crystal; theory; minimum Au distance at the step's foot [angstrom]; q_Bader at the step foot [e]; magnitude of the Hirshfeld-partitioned spin moment at the step foot [μB]
single Zn adatom at an A step (with a square microfacet) of Au(111); r2SCAN+rVV10; 2.54; 0.57; 0.00